{"formula": "SrBaF4", "sg": "P4/mmm, No. 123", "xc": "GW (G0W0@PBE)", "calculated band gap [eV]": 9.48}
{"formula": "Sn2ZnMgO6", "sg": "R3, No. 146", "xc": "HSE06", "calculated band gap [eV]": 3.74}
{"formula": "SnHf2GeO8", "sg": "Cmmm, No. 65", "case": "biaxially strained by +0.75% in the (010) plane", "xc": "PBE0@PBE", "calculated band gap [eV]": 4.42}
{"formula": "GaBNAs", "sg": "P-6m2, No. 187", "case": "at p = 2 GPa", "xc": "r2SCAN+D3(BJ)", "calculated band gap [eV]": 0.00}